DFT results

Compound; Space group; Case; Functional; Result
TiVGe; P-62m; -; MACE-MPA-0 (machine-learned potential); bulk modulus 156 GPa
Be₂BaP₂; P-3m1; -; DFT-PBEsol; "shear modulus (Hill average) 38.73 GPa; Young's modulus (Hill average) 98.81 GPa; elastic constant C11 137.4 GPa; elastic constant C12 24.31 GPa; elastic constant C13 39.84 GPa; elastic constant C33 190.2 GPa"
Mo₅W₃; P-4m2; using the Ta₃Mo₅ cell parameters; HISS; calculated band gap 0.00 eV
SrAuCuSi2; I-4m2; +0.8% uniaxial strain along [001]; DFT-r2SCAN; lowest optical phonon at the zone centre (negative if imaginary) 72.46 cm⁻¹
AlCuNb; P6₃/mmc; -; MACE-MPA-0 (machine-learned potential); formation energy -0.18 eV/atom
anti-K2NiF4-type Sr₄Sb₂O; -; -; DFT-PBEsol; bulk modulus 45 GPa
HgMgSe₂; P-4m2; -; DFT-r2SCAN; highest zone-centre vibration of the computed cell 279.0 cm⁻¹
RuMo₃; P4/mmm; -; revTPSS; volume 15.1 Å³/atom